Calculated properties

crystal & system & method & remark & initial-state Bader charge of O (no core hole) [e] & Bader charge on O in the core-hole state, including the charge of the hole [e] \\
\hline
hydroxylated (-111) facet of m-HfO2 bearing 2.3 terminal and 2.3 bridging OH groups plus 2.3 adsorbed H2O per nm² & surface O atom (bonded to Hf, and to Si of the adsorbate; accepting an H bond from O; 0.3 Å below the adsorbate-free surface's top heavy atom) beside the adsorbed product of the step O-H* + SiH(NMe2)3 → O-SiH(NMe2)2* + HNMe2, coverage 0.76 per nm² & r²SCAN on r²SCAN+rVV10 geometries & the product may have lower forms & -1.51 & -0.88 \\